| formula | case | method | remark | result |
|---|---|---|---|---|
| CH3O adsorbed on Ru(0001) precovered with 1.9 (MeCp) per nm² | 1.59 nm² cell | rev-vdW-DF2 | - | net atoms-in-molecules (AIM) charge of the adsorbate -0.53 e; work function change upon adsorption, ΔΦ -0.14 eV; highest-frequency harmonic mode of the adsorbate 2964 cm-1 |
| adsorbed MoI₄ on the Si-terminated tetragonal-phase MoSi₂(112) slab with a preadsorbed CH₃ coverage of 6.5 nm⁻² | A = 1.24 nm² | rev-vdW-DF2 | the surface itself rearranges; the layer has a lower arrangement that the search missed; may include a further rebuilding of the surface | net atoms-in-molecules (AIM) charge of the adsorbate -0.12 e; work function change upon adsorption, ΔΦ 0.55 eV; highest-frequency harmonic mode of the adsorbate 252 cm-1 |
| SiHI₂ on Co/Si-terminated CoSi(100) with 8.5 preadsorbed Cl atoms/nm² | A = 1.17 nm² | rev-vdW-DF2 | the surface itself rearranges; the layer rearranges into a higher form than its reference, and a lower one may exist | net atoms-in-molecules (AIM) charge of the adsorbate 0.19 e; work function change upon adsorption, ΔΦ 0.05 eV; highest-frequency harmonic mode of the adsorbate 2246 cm-1 |
| AlCl₃ on Al/Sc-terminated Al₃Sc(111) with 7.7 preadsorbed Br atoms/nm² | A = 1.16 nm² | rev-vdW-DF2 | - | net atoms-in-molecules (AIM) charge of the adsorbate -0.03 e; work function change upon adsorption, ΔΦ 0.91 eV; highest-frequency harmonic mode of the adsorbate 556 cm-1 |
| CH3CH2O adsorbed on Mo(110) precovered with 2.3 acac per nm² | 1.75 nm² cell, acac: acetylacetonate | rev-vdW-DF2 | the layer has a lower arrangement that the search missed | net atoms-in-molecules (AIM) charge of the adsorbate -0.63 e; work function change upon adsorption, ΔΦ -0.27 eV; highest-frequency harmonic mode of the adsorbate 3015 cm-1 |
| MoOCl adsorbed on Si-terminated Mo3Si(110) precovered with 8.9 O per nm² | 1.35 nm² cell | rev-vdW-DF2 | the surface itself rearranges; the layer rearranges into a higher form than its reference, and a lower one may exist; the layer has a lower arrangement that the search missed | net atoms-in-molecules (AIM) charge of the adsorbate -0.70 e; work function change upon adsorption, ΔΦ 0.19 eV; highest-frequency harmonic mode of the adsorbate 640 cm-1 |
| CH₃OH/Rh(111) with 1.3 acac nm⁻² preadsorbed | 1.57 nm² cell, acac: acetylacetonate | rev-vdW-DF2 | - | net atoms-in-molecules (AIM) charge of the adsorbate 0.07 e; work function change upon adsorption, ΔΦ -0.30 eV; highest-frequency harmonic mode of the adsorbate 3240 cm-1 |
| c-C(CH₂CH₃)(O)CHCHCHCH/Ir(100) | - | rev-vdW-DF2 | - | net atoms-in-molecules (AIM) charge of the adsorbate -0.52 e; ΔWF on adsorption, 1.19 nm² per adsorbate -1.09 eV; highest-frequency harmonic mode of the adsorbate 3080 cm-1 |
| Ta(CH3)3(NH2)Cl2 adsorbed on N-terminated ε-TaN(10-11) | - | rev-vdW-DF2 | a bond is so stretched that an adsorbate may be little more than its pieces; a pose with a barely broken bond is lower; some starts fell apart, so it may be short-lived | net atoms-in-molecules (AIM) charge of the adsorbate -0.98 e; ΔWF on adsorption, 1.12 nm² per adsorbate 0.96 eV |
| CHCHCHCH adsorbed on Al-terminated Ni2Al3(10-11) | - | rev-vdW-DF2 | - | net atoms-in-molecules (AIM) charge of the adsorbate -2.55 e; ΔWF on adsorption, 1.21 nm² per adsorbate 0.17 eV; highest-frequency harmonic mode of the adsorbate 3046 cm-1 |
| HNMe2 adsorbed on Si(100)-(2×1), with one Br on each dimer atom | coverage 0.85 per nm², intact | r2SCAN+rVV10 | - | net QTAIM charge of the adsorbate 0.00 e; change in vacuum level on adsorption -0.03 eV |
| SiH₃N(CH₃)₂ adsorbed on the CH₃-precovered, Si-terminated C54-TiSi₂(111) surface (8.8 CH₃/nm²) | A = 1.36 nm² | rev-vdW-DF2 | the surface itself rearranges; an adsorbed state may be short-lived; it may split as it lands; may include a further rebuilding of the surface | net atoms-in-molecules (AIM) charge of the adsorbate 0.01 e; work function change upon adsorption, ΔΦ -0.15 eV; highest-frequency harmonic mode of the adsorbate 3007 cm-1 |